Calculated properties

rhombohedral GaAlN2 (No. 160), (0001) in-plane biaxial strain of +3.6%, no out-of-plane cell relaxation
functional: DD-r2SCANH
theoretical band gap: 3.87 eV

NiAs-type MgSe (P63/mmc), -1.5% biaxial strain in the (0001) plane
functional: HSE06 hybrid DFT
theoretical band gap: 3.27 eV
experiment: unstrained MgSe (zinc blende, F-43m): band gap = 4.05 eV (300 K)